| Compound | Space group | System | Theory | Remark | Formation energy [eV] |
|---|---|---|---|---|---|
| Ba₃Fe₂O₅Te | P4/mmm | neutral barium self-interstitial (Baᵢ), relative to the pure elements, supercell of 33 atoms | rMS-RPBEl | not the ground state; doubtful: it includes the strain energy of another functional's geometry | 2.99 |
| Ti2Ir9Ni | P4/mmm | neutral Ir vacancy (site 3 of 4), 48-atom cell, from the pure elements | HSE06 | doubtful: it includes the strain energy of another functional's geometry | 3.18 |
| Ge₃Si₂ | C2/c | neutral germanium self-interstitial (Geᵢ), 50-atom host supercell, Ge-rich regime | HSE06 | doubtful: it includes the strain energy of another functional's geometry | 4.77 |
| TaRuRh₂ | P4/mmm | neutral rhodium-on-tantalum antisite defect (Rh_Ta), relative to the pure elements, supercell of 32 atoms | SevenNet-0 (machine-learned potential) | - | 2.22 |